Calculated properties

RPBE gives Si–vacancy pair on the W sublattice in WSi2 (I4/mmm, no. 139) (remark: the same calculation in r2SCAN missed its lab check on diffusion in compounds; may not be converged with the cell's size) an effective formation energy (stoichiometric crystal at 300 °C) of 4.98 eV.